DFT results

r2SCAN gives interstitial-type O defect near the interface of a monoclinic HfO₂(001) layer on non-crystalline SiO₂ (5.1 Å into the monoclinic HfO2 from interface 2, bonded to 3 Hf + 1 O at charge +2, bonded to 3 Hf at charge -2, Fermi level at the VBM of monoclinic HfO2, against O2 molecules) (remark: one site in one model; not checked against measurements) a defect formation energy in charge state +1 of 1.13 eV. HISS gives a Ga dangling bond (backed by three As) with added Cl near the interface of HfO2 on GaAs(110) (0.9 Å into the GaAs from interface 2, the lower (110) face of GaAs against HfO2) (remark: one site in one model; the site was built around H, so may be tight; a lower structure may be missing; the passivant also bonds to other atoms; not checked against measurements) a defect passivation energy with a reservoir of Cl₂ molecules and a mid-gap Fermi level in GaAs (negative for an exothermic reaction) of -2.02 eV and a passivation energy ΔE_pass with HCl as precursor and 1/2 H₂ as by-product (negative = exothermic), EF at midgap of GaAs of -1.00 eV. ωB97M-V//r2SCAN+rVV10 predicts that the ligand transfer F* + SiHCl3 → Cl* + SiHFCl2, which hands Cl to a top Zn atom (originally bonded to 4 F and 1 O) on fluorinated wurtzite ZnO(10-10), with 11.9 F per nm² (1.34 nm² cell) (remark: not checked against measurements; the surface is metastable, as it has a lower form) has an E_ads of the reactant prior to reaction (more negative = stronger binding) of -0.54 eV. r2SCAN on HSE06 geometries predicts that the Ti_{Hf}-Sc_{Hf} complex in monoclinic HfO₂ (charge 0, spin 1/2, about C1 symmetry, nucleus: O with 3 Hf at 2.03 to 2.16 Å, 2.85 Å from the atom with the most spin) (remark: a lower, rearranged state exists; in a test radical the isotropic part was over 25% off the all-electron value) has an isotropic hyperfine parameter a for ¹⁷O of -7.83 MHz and an anisotropic ¹⁷O hyperfine coupling constant b (A∥ = a + 2b) of -8.29 MHz. rev-vdW-DF2//r2SCAN+rVV10 gives the reaction HF(g) → F(surface) + 1/2 H2(g) on ZrN(100) slab, initially bare, with F surface coverage of 2.4 atoms per square nanometre (A = 0.84 nm² per surface cell) (remark: not checked against measurements) an average reaction energy from zero to this coverage of -2.18 eV. DD-RSH-CAM gives Mnᵢ in Al₂MgO₄ spinel (Fd3̄m) (remark: a lower state may be missing; less sure for a partly filled d or f shell; a charge may not be stable; the host's gap may be too wide; this method missed its lab check) a transition level ε(−3/−1) measured from the VBM of 9.12 eV and a transition level ε(−3/−1) measured down from the CBM of 0.11 eV. HSE06 on r2SCAN geometries predicts that an In atom (bonded to 5 O at 2.08 to 2.20 Å) in amorphous In-Ga-Zn-O (In:Ga:Zn = 2:3:1) (defect-free quenched configuration #4) (remark: such values missed their lab check, which had only other elements; a learned potential made the glass) has a QCC C_Q for In-115 of -198 MHz. B3LYP-D4/C-PCM predicts that the second transition state in the aqueous cleavage of the Si-C bond of SiH-CH2 at a corner of the cage Si4(CH2)6, whose other corners bear H (a cluster model of SiC) by OH⁻ (3 further explicit waters, etchant at 1 mol/L, direct path with no adduct; at this point: H transfer) has a length of the Si–C bond to the leaving group of 4.230 Å and an unsigned wavenumber of the imaginary mode of 301 1/cm. HISS gives N on O's site with added H near the interface of amorphous Al2O3 on amorphous InGaZnO4 (6.5 Å into the amorphous InGaZnO4 from interface 1) (remark: one site in one model; the passivant doesn't stay bonded at the defect; not checked against measurements) an energy required to remove the H atom to a free neutral atom at fixed defect charge 0 of 4.16 eV and an E_bind of H (isolated-atom reference, positive = stable against loss of the atom), EF at the amorphous InGaZnO₄ CBM of 2.74 eV. optB88-vdW on rev-vdW-DF2 geometries gives an ordered monolayer of the thiol C8H18S (R-SH → RS* + ½ H2, R = octyl) on clean W(110) single-crystal surface (remark: not checked against measurements; a small difference, which magnifies errors) a ΔE per added molecule (3.54 → 4.04 molecules/nm², ΔE < 0 favorable) of -2.4 eV. r2SCAN+rVV10 predicts that an Al atom (in C2H6Al; bonded to 2 C, and to 2 O of the surface) of the adsorbed product of the step O-H* + AlMe3 → O-AlMe2* + CH4 on hydroxylated rutile-phase SnO₂(110) with 4.7 on-top OH and 4.7 bridging OH per square nanometre (θ = 0.78 nm⁻²) (remark: the product may have lower forms) has an internuclear distance of the aluminum-carbon bond of 1.96 Å, a d_min(Al_ads–O_surf) of 1.84 Å, an Al-O bond length to surface (max) of 1.89 Å and a z − z(top heavy atom of the adsorbate-free surface) of 0.9 Å. rev-vdW-DF2 predicts that the band of the Ga-O stretch of OH bonded to Ga (the higher in wavenumber of 2 such; one mode per cell) at the reacting site before the step O-ZrCl3* + H2O → O-ZrCl2(OH)* + HCl (earlier: ZrCl4 binds at O-H and loses Cl as HCl) on a-InGaZnO₄ surface at a coverage of 6.9 OH/nm² (A_cell = 1.2 nm²) (remark: one small patch, and a learned potential made the glass; other bonds also changed, which the equation doesn't show) has a mean length of the bonds involved in the stretch of 1.805 Å. optB88-vdW//rev-vdW-DF2 gives WCl₆* dissociation into WCl₅* and Cl* on the Si-terminated (112) surface of tetragonal WSi₂ with 18.5 preadsorbed W atoms per nm² (lateral cell area: 1.24 nm²) (remark: this method puts whole depositions too far uphill; an adsorbed state may be short-lived; it may split as it lands; the layer is metastable) a reaction energy E_rxn, non-interacting separate adsorbates of -4.52 eV. HSE06 gives Ge on Al's site next to O on N's site in wurtzite AlN (P63mc) (charge -1, spin 1/2, about C1 symmetry, nucleus: N with 3 Al at 1.82 to 1.84 Å, 2.33 Å from the atom with the most spin) (remark: this charge is never the stable one) an isotropic ¹⁴N hfcc of 60.5 MHz, a dipolar hyperfine coupling T of ¹⁴N (A∥ = A_iso + 2T) of 5.67 MHz, a ¹⁴N quadrupole coupling constant e²qQ/h of 0.69 MHz, a η_EFG of 0.60, a net spin within the atom's Voronoi cell of 0.131 electrons and a local s-channel spin population (PAW-sphere projection) of 0.020 electrons. r2SCAN+rVV10//rev-vdW-DF2 gives an Al/Cu-terminated η2-CuAl(001) slab (axes b < c < a) with adsorbed P(CH₃)₃ (lateral cell area: 1.23 nm²) (remark: not checked against measurements) an average chemisorption or physisorption energy per adsorbate at 0.8 per nm², negative if bound of -1.52 eV, an average chemisorption or physisorption energy per adsorbate at 1.6 per nm², negative if bound of -1.45 eV, an average chemisorption or physisorption energy per adsorbate at 2.4 per nm², negative if bound of -1.35 eV and an average chemisorption or physisorption energy per adsorbate at 3.2 per nm², negative if bound of -1.16 eV. r2SCAN+rVV10 gives Al/Si co-doped o-HfO₂ (nonpolar Pbcn, 12.5 cation% Al, 6.25 cation% Si, 3.12% of O sites vacant for charge compensation) (fully relaxed Hf₂₆Al₄Si₂O₆₂ supercell, one special quasi-random structure) an O effective coordination number of 2.7 and a mean bond distance of O to its bonded neighbours of 2.002 Å.